Calculated properties

formula & case & theory & remark & result \\
\hline
InAlP₂:Cd (P-4m2, 12.5% of Al sites, [Cd] = 1.4×10²¹ cm⁻³) & ordered alloy supercell, periodic charge-neutral doping, pristine r2SCAN lattice constants, SOC not included & r²SCAN & not checked against measurements & separation above the conduction band edge of the valley at 0.21 of the way from Γ to Z, undoped host 0.133 eV; doped-minus-undoped energy of the conduction valley at 0.21 of the way from Γ to Z relative to the conduction band edge -0.027 eV; R electron valley energy relative to the conduction band bottom in the undoped host 0.264 eV; change on doping of the conduction-band valley energy at R relative to EC -0.053 eV \\
substitutionally Ge-doped InAlP₂ (P-4m2, 6.25% of P sites, 1.4×10²¹ cm⁻³) & ordered alloy supercell, periodic charge-neutral doping, pristine r2SCAN lattice constants, SOC not included & LAK on r2SCAN geometries & not checked against measurements; its carriers are neither clearly free nor bound & separation above the conduction band edge of the valley at 0.21 of the way from Γ to Z, undoped host 0.137 eV; doped-minus-undoped energy of the conduction valley at 0.21 of the way from Γ to Z relative to the conduction band edge 0.001 eV; R electron valley energy relative to the conduction band bottom in the undoped host 0.324 eV; change on doping of the conduction-band valley energy at R relative to EC 0.000 eV \\
substitutionally Se-doped InAlP₂ (P-4m2, 6.25% of P sites, 1.4×10²¹ cm⁻³) & ordered alloy supercell, periodic charge-neutral doping, pristine r2SCAN lattice constants, SOC not included & r²SCAN & not checked against measurements & separation above the conduction band edge of the valley at 0.21 of the way from Γ to Z, undoped host 0.133 eV; doped-minus-undoped energy of the conduction valley at 0.21 of the way from Γ to Z relative to the conduction band edge -0.011 eV; R electron valley energy relative to the conduction band bottom in the undoped host 0.264 eV; change on doping of the conduction-band valley energy at R relative to EC -0.039 eV \\
substitutionally Te-doped InAlP₂ (P-4m2, 6.25% of P sites, 1.4×10²¹ cm⁻³) & ordered alloy supercell, periodic charge-neutral doping, pristine r2SCAN lattice constants, SOC not included & LAK on r2SCAN geometries & not checked against measurements & separation above the conduction band edge of the valley at 0.21 of the way from Γ to Z, undoped host 0.137 eV; doped-minus-undoped energy of the conduction valley at 0.21 of the way from Γ to Z relative to the conduction band edge 0.042 eV; R electron valley energy relative to the conduction band bottom in the undoped host 0.324 eV; change on doping of the conduction-band valley energy at R relative to EC 0.045 eV \\
InAlP2 (P-4m2) with Ge on 6.25% of the In sites (6.8×10²⁰ cm⁻³) & ordered alloy, periodic array of neutral dopants, at the undoped r2SCAN lattice, no spin-orbit coupling & TASK on r2SCAN geometries & not checked against measurements & separation above the conduction band edge of the valley at 0.21 of the way from Γ to Z, undoped host 0.113 eV; doped-minus-undoped energy of the conduction valley at 0.21 of the way from Γ to Z relative to the conduction band edge 0.004 eV; R electron valley energy relative to the conduction band bottom in the undoped host 0.117 eV \\